First-principles data

Calculations on an O atom (bonded to W, and to Rh of the surface) of intact adsorbed WOCl4 on clean Rh(111) (at a coverage of 1.01/nm²) with r2SCAN+rVV10 (remark: partly dissociated, with a bond stretched by over 18%; at best metastable, as a reacted form is lower) yield a bond length O-W of 1.74 Å, a bond length O-Rh (to the surface) of 2.13 Å and a height above the adsorbate-free surface's top heavy atom of 2.2 Å.